Computed values

Compound; Space group; Case; Theory; Result
monoclinic BiSbPo₂Te; #11; -; r2SCAN+rVV10; volume 35.2 Å³/atom
rhombohedral Mn₂FeOsO₆; #146; -; r2SCAN+U; volume 10.8 Å³/atom
orthorhombic ZnSc₃HfNb₅N₁₀; #20; -; r2SCAN meta-GGA; ΔHf -1.63 eV atom⁻¹
Sr3CuNbN4; Pnna; no spin; r2SCAN meta-GGA; volume 16.8 Å³/atom